Simulation summary

InSn (P21/m) was studied in r2SCAN, where its interband ε2 (3 eV) equals 6.0 and its interband ε2 (5 eV) equals 2.0.
Ir1 Si2 (Cmce) was studied in r2SCAN, where its interband ε2 (0.5 eV) equals 53, its interband ε2 (0.75 eV) equals 23, its interband ε2 (1 eV) equals 12, its interband ε2 (1.25 eV) equals 10, its interband ε2 (1.5 eV) equals 9.5 and its interband ε2 (2 eV) equals 12.
Ir5 Mn1 Ti4 (P4/mmm) was studied in r2SCAN, where its interband ε2 (3 eV) equals 26 and its interband ε2 (5 eV) equals 14.
Na2 Se4 Sn1 Zr1 (P2/m) was studied in r2SCAN+rVV10, where its interband ε2 (3 eV) equals 7.0 and its interband ε2 (5 eV) equals 10.
Within r2SCAN, Co2 Si3 (P-3m1) is found to have an interband ε2 (0.5 eV) of 20, an interband ε2 (0.75 eV) of 18, an interband ε2 (1 eV) of 18, an interband ε2 (1.25 eV) of 17, an interband ε2 (1.5 eV) of 17 and an interband ε2 (2 eV) of 16.
cubic Laves phase EuIr2 was studied in r2SCAN, where its interband ε2 (3 eV) equals 13 and its interband ε2 (5 eV) equals 7.2.
Within r2SCAN, Cu1 Ga2 Rh3 (P-3m1) is found to have an interband ε2 (3 eV) of 12 and an interband ε2 (5 eV) of 5.3.
Within r2SCAN+rVV10, Pd2 Rh2 Sb4 Sr3 (P-3m1) is found to have an interband ε2 (3 eV) of 5.6 and an interband ε2 (5 eV) of 5.9.
Within r2SCAN, Fe2 Pd1 (Fd-3m) is found to have an interband ε2 (0.5 eV) of 18, an interband ε2 (0.75 eV) of 18, an interband ε2 (1 eV) of 22, an interband ε2 (1.25 eV) of 23, an interband ε2 (1.5 eV) of 24 and an interband ε2 (2 eV) of 20.
NdPdSb (P63/mmc) was studied in r2SCAN, where its interband ε2 (0.5 eV) equals 2.6, its interband ε2 (0.75 eV) equals 1.7, its interband ε2 (1 eV) equals 4.4, its interband ε2 (1.25 eV) equals 39, its interband ε2 (1.5 eV) equals 26 and its interband ε2 (2 eV) equals 19.
MgAu6Zn8 (R-3) was studied in r2SCAN, where its interband ε2 (0.5 eV) equals 56, its interband ε2 (0.75 eV) equals 30, its interband ε2 (1 eV) equals 21, its interband ε2 (1.25 eV) equals 15, its interband ε2 (1.5 eV) equals 13 and its interband ε2 (2 eV) equals 15.
Ga3 Zr1 (I4/mmm) was studied in r2SCAN, where its interband ε2 (3 eV) equals 31 and its interband ε2 (5 eV) equals 11.